Calculated properties

compound  system  functional  remark  result
GeSe2 with an amorphous structure  reaction Ge-Se + HCl → Ge-Cl + H-Se of one molecule with one Ge-Se bond, at one 2.5 Å bond picked for a low transition state, with the attacked Ge bonded to 3 Se, and the leaving Se to 2 Ge at an angle of 93° to the bond  transition-state theory on r2SCAN+rVV10  not checked against measurements; a learned potential made the glass; no tunnelling or back reaction  log10 prefactor (s⁻¹, incl. ZPE term, 900 °C) 11.4
organosilicate glass (SiCOH) with one methyl group to three Si (modelled as Si30C10O55H30)  reaction Si-CH3 + H2S → Si-SH + CH4 of one molecule with one Si-CH3 bond, at one 1.84 Å bond picked as typical, with the attacked Si bonded to 3 O and 1 C, and the leaving C to 3 H and 1 Si at angles of 107°, 113° and 114° to the bond  transition-state theory on r2SCAN+rVV10  not checked against measurements; the glass is a bond-switching model; no tunnelling or back reaction  log10 prefactor (s⁻¹, incl. ZPE term, 900 °C) 10.9
Na2Si2O5 with an amorphous structure  reaction Na-O + NH3 → Na-NH2 + H-O of one molecule with one Na-O bond, at one 2.24 Å bond picked as typical, with the attacked Na bonded to 5 O, and the leaving O to 1 Si and 3 Na at angles of 86°, 116° and 120° to the bond  transition-state theory on r2SCAN+rVV10  not checked against measurements; a learned potential made the glass; other bonds change too; the attacked bond doesn't fully break; a higher saddle may lie on the way; no tunnelling or back reaction  log10 prefactor (s⁻¹, incl. ZPE term, 25 °C) 14.3; log10 prefactor (s⁻¹, incl. ZPE term, 400 °C) 13.8; log10 prefactor (s⁻¹, incl. ZPE term, 900 °C) 13.7
borosilicate glass (BSG) with 4 B atoms per 15 Si atoms (Si30B8O72 cell)  reaction B-O + H2 → B-H + H-O of one molecule with one B-O bond, at one 1.36 Å bond picked as typical, with the attacked B bonded to 3 O, and the leaving O to 1 B and 1 Si at an angle of 149° to the bond  transition-state theory on r2SCAN+rVV10  not checked against measurements; the glass is a bond-switching model; no tunnelling or back reaction  log10 prefactor (s⁻¹, incl. ZPE term, 900 °C) 9.3
B/P co-doped amorphous silica (3 B and 2 P per 14 Si, Si28B6P4O75 supercell)  reaction P=O + H2 → P(H)-OH of one molecule with one P=O bond, at one 1.46 Å bond picked as typical, with the attacked P bonded to 4 O, and the double bond's O to 1 P  transition-state theory on r2SCAN+rVV10  not checked against measurements; the glass is a bond-switching model; no tunnelling or back reaction  log10 prefactor (s⁻¹, incl. ZPE term, 25 °C) 11.0; common logarithm of the rate constant in s⁻¹ at T = 400 °C, given a molecule neighboring the bond -5.8; base-10 logarithm of the per-bond reaction rate in s⁻¹ under equilibrium with the gas phase (p = 1 bar, T = 400 °C) -9.8; log10 prefactor (s⁻¹, incl. ZPE term, 400 °C) 10.8; common logarithm of the rate constant in s⁻¹ at T = 900 °C, given a molecule neighboring the bond 1.1; base-10 logarithm of the per-bond reaction rate in s⁻¹ under equilibrium with the gas phase (p = 1 bar, T = 900 °C) -2.9
amorphous SiOₓ with x = 1.75 (modelled as Si40O70)  reaction Si-Si + H2 → Si-H + H-Si of one molecule with one Si-Si bond, at one 2.37 Å bond picked for a low transition state and for a low product, with the attacked Si bonded to 3 O and 1 Si, and the leaving Si to 3 O and 1 Si at angles of 107°, 110° and 112° to the bond  transition-state theory on r2SCAN+rVV10  not checked against measurements; the glass is a bond-switching model; other bonds change too; no tunnelling or back reaction  log10 prefactor (s⁻¹, incl. ZPE term, 900 °C) 9.7
GeO2 with an amorphous structure  reaction Ge-O + HBr → Ge-Br + H-O of one molecule with one Ge-O bond, at one 1.74 Å bond picked for a low product, with the attacked Ge bonded to 4 O, and the leaving O to 2 Ge at an angle of 136° to the bond  transition-state theory on r2SCAN+rVV10  not checked against measurements; a learned potential made the glass; the attacked bond doesn't fully break; no tunnelling or back reaction  log10 prefactor (s⁻¹, incl. ZPE term, 900 °C) 12.1
HfSiO4 with an amorphous structure  reaction Hf-O + CH3OH → Hf-OCH3 + H-O of one molecule with one Hf-O bond, at one 2.02 Å bond picked as typical, with the attacked Hf bonded to 6 O, and the leaving O to 3 Hf at angles of 113° and 147° to the bond  transition-state theory on r2SCAN+rVV10  not checked against measurements; a learned potential made the glass; other bonds change too; includes the molecule's move from another atom, where it may react more easily; the attacked bond doesn't fully break; no tunnelling or back reaction  log10 prefactor (s⁻¹, incl. ZPE term, 25 °C) 14.4; log10 prefactor (s⁻¹, incl. ZPE term, 400 °C) 13.5; log10 prefactor (s⁻¹, incl. ZPE term, 900 °C) 13.3
LaAlO3 with an amorphous structure  reaction La-O + H2 → La-H + H-O of one molecule with one La-O bond, at one 2.4 Å bond picked for a low transition state, with the attacked La bonded to 7 O, and the leaving O to 1 Al and 2 La at angles of 102° and 125° to the bond  transition-state theory on r2SCAN+rVV10  not checked against measurements; a learned potential made the glass; rough, as the saddle's unstable mode wasn't resolved; no tunnelling or back reaction  log10 prefactor (s⁻¹, incl. ZPE term, 25 °C) 13.0; log10 prefactor (s⁻¹, incl. ZPE term, 400 °C) 12.8; log10 prefactor (s⁻¹, incl. ZPE term, 900 °C) 12.6
FSG (SiOF) with 7 at.% F (modeled as Si36F8O68)  reaction Si-O + H2S → Si-SH + H-O of one molecule with one Si-O bond, at one 1.61 Å bond picked as typical, with the attacked Si bonded to 4 O, and the leaving O to 2 Si at an angle of 168° to the bond  transition-state theory on r2SCAN+rVV10  not checked against measurements; the glass is a bond-switching model; rough, as the saddle's unstable mode wasn't resolved; no tunnelling or back reaction  log10 prefactor (s⁻¹, incl. ZPE term, 900 °C) 11.7
organosilicate glass (SiCOH) in porous form (methyl:Si = 2:3, cell formula Si27C18O45H54)  reaction Si-CH3 + CH3OH → Si-OCH3 + CH4 of one molecule with one Si-CH3 bond, at one 1.85 Å bond picked for a low product, with the attacked Si bonded to 3 O and 1 C, and the leaving C to 3 H and 1 Si at angles of 111°, 111° and 112° to the bond  transition-state theory on r2SCAN+rVV10  not checked against measurements; the glass is a bond-switching model; no tunnelling or back reaction  log10 prefactor (s⁻¹, incl. ZPE term, 25 °C) 13.0; common logarithm of the rate constant in s⁻¹ at T = 400 °C, given a molecule neighboring the bond -4.7; base-10 logarithm of the per-bond reaction rate in s⁻¹ under equilibrium with the gas phase (p = 1 bar, T = 400 °C) -8.9; log10 prefactor (s⁻¹, incl. ZPE term, 400 °C) 11.8; common logarithm of the rate constant in s⁻¹ at T = 900 °C, given a molecule neighboring the bond 2.0; base-10 logarithm of the per-bond reaction rate in s⁻¹ under equilibrium with the gas phase (p = 1 bar, T = 900 °C) -3.1
glassy phosphosilicate network of composition Si32P4O74 with 0.125 P atoms per Si  reaction P-O + HBr → P-Br + H-O of one molecule with one P-O bond, at one 1.54 Å bond picked as typical, with the attacked P bonded to 4 O, and the leaving O to 1 P and 1 Si at an angle of 157° to the bond  transition-state theory on r2SCAN+rVV10  not checked against measurements; the glass is a bond-switching model; rough, as the saddle's unstable mode wasn't resolved; no tunnelling or back reaction  log10 prefactor (s⁻¹, incl. ZPE term, 900 °C) 11.1
GeSe with an amorphous structure  reaction Ge-Se + HF → Ge-F + H-Se of one molecule with one Ge-Se bond, at one 2.37 Å bond picked for a low transition state, with the attacked Ge bonded to 2 Se and 2 Ge, and the leaving Se to 2 Ge at an angle of 113° to the bond  transition-state theory on r2SCAN+rVV10  not checked against measurements; a learned potential made the glass; other bonds change too; the highest of 2 saddles; the attacked bond doesn't fully break; no tunnelling or back reaction  log10 prefactor (s⁻¹, incl. ZPE term, 900 °C) 13.2